Calculated properties

According to r²SCAN on r²SCAN+rVV10 geometries, a C atom (bonded to 3 H and C) of intact adsorbed BuSH on HfO2(-111) (monoclinic, fluorinated, F coverage 18.3 nm⁻²) (coverage 0.76 per nm²) (remark: the surface is metastable, as it has a lower form; a bond of the surface opens) has a net Bader charge of the carbon atom in the ground state of -0.03 e, a net Bader charge of the core-ionized carbon atom, core-hole charge included of -1.09 e and a screening electrons gained by the adsorbate with the core hole (Bader count, which overstates charge transfer) of 0.06.